Calculated properties

crystal & case & functional & remark & ΔΔE_TS (covered − clean, each vs. gas phase) [eV] \\
\hline
surface reaction HCOOH_ads → HCOO_ads + H_ads on Mo(110) with 2.9 × 10¹⁴ cm⁻² of preadsorbed (CH₃)₃CN & 1.75 nm² cell & rev-vdW-DF2 & this method missed its lab check on clean surfaces' barriers; the clean surface's cell may differ in width & 0.21 \\